DFT results

Q: What does DFT-r2SCAN give for NiSn3 (Cmce, no. 64)?
A: The cell volume per atom is 21.3 Å3/atom.

Q: What does r2SCAN+rVV10 give for CuHgBeGaTe4 (I-4, no. 82)?
A: The calculated smallest direct band-gap energy Eg,dir is 0.67 eV.

Q: What does DFT-r2SCAN give for Li2MgPd2 (I4/mmm, no. 139)?
A: The calculated band gap is 0.00 eV.

Q: What does the study of adsorption in HSE06+D4 (starting from r2SCAN's structures) give for GaAlO3 (100) (P2_1/m, no. 11)?
A: The E_ads(F) from HSE06+D4 is 2.84 eV.

Q: What does DFT-r2SCAN give for Nb5C4H (I4/m, no. 87)?
A: The cell volume per atom is 11.1 Å3/atom.

Task: estimate the DFT-r2SCAN result for V_{O} (q = 0) in WMoO6 (P2_1, no. 4).
Answer: change in net magnetic moment per vacancy 0.00 μB

Task: estimate the DFT-r2SCAN result for Hf3TiN (C2/m, no. 12).
Answer: calculated band gap 0.00 eV

Task: estimate the DFT-r2SCAN result for CaMnB2O6 (C2/c, no. 15).
Answer: net spin moment 0.00 μB/atom

Task: estimate the DFT-r2SCAN result for Nd3CuSiS7 (P63).
Answer: density ρ 4.78 g/cm^3 and energy above the lowest-energy combination of other phases -58 meV/atom
In the lab, it shows a density of 4.901 g/cm³ (hexagonal, calculated from X-ray cell).

Q: What does DFT-r2SCAN give for the (0001) surface of PbAl2S3 (P-31m) (another cut) (remark: may be polar)?
A: The γ_surf is 0.53 J/m^2.

Q: What does HSE06+D3 give for W3SeS5 (Cm, no. 8)?
A: The calculated smallest direct band-gap energy Eg,dir is 1.66 eV, the calculated electronic band gap Eg with SOC included is 1.20 eV, the density ρ is 8.51 g/cm^3 and the energy above the lowest-energy combination of other phases is 2 meV/atom.

Q: What does DFT-r2SCAN give for W4ReB2P (103) (I4/mcm, no. 140)?
A: The γ_surf is 2.53 J/m^2.

Q: What does DFT-r2SCAN give for Fe2ZrGa (Fm-3m)?
A: The density ρ is 7.61 g/cm^3, the energy above the lowest-energy combination of other phases is 272 meV/atom, the E_coh is 4.55 eV atom⁻¹ and the DOS(EF) is 0.77 per eV per atom.

Q: What does r2SCAN+rVV10 give for In7Cl9 (210) (Pa-3, no. 205)?
A: The γ_surf is 0.25 J/m^2.

Q: What does r2SCAN+U give for CaCo3V4O12 (P1, no. 1)?
A: The G-modulus is 102 GPa and the elastic modulus is 264 GPa.

Q: What does r2SCAN+rVV10 give for NbSeS (P321) (remark: the magnetic order is undecided)?
A: The net spin moment is 0.28 μB/atom.